Calculated properties

MoCa2TeO8 (space group P2) by DFT (r2SCAN) → modulus of rigidity 39 GPa, modulus of elasticity in tension 104 GPa
Sr4NaB3N6 (space group Im-3m) by DFT-PBEsol → modulus of rigidity 43 GPa, modulus of elasticity in tension 110 GPa
CrCuO2 (space group R-3m) by r2SCAN+U → modulus of rigidity 61 GPa, modulus of elasticity in tension 165 GPa
ZnSc2S (space group Cmcm) by DFT (r2SCAN) → modulus of rigidity 51 GPa, modulus of elasticity in tension 129 GPa
W2Na2O7 (space group Cmce) by DFT (r2SCAN) → modulus of rigidity 29 GPa, modulus of elasticity in tension 73 GPa
MnSi2 (space group I4/mmm) by DFT-PBEsol → modulus of rigidity 129 GPa, modulus of elasticity in tension 318 GPa
Sc4C2SbHF (space group P63mc) by DFT (r2SCAN) → modulus of rigidity 70 GPa, modulus of elasticity in tension 174 GPa
CdS2 (space group Pbca) by r2SCAN+rVV10 → modulus of rigidity 25 GPa, modulus of elasticity in tension 66 GPa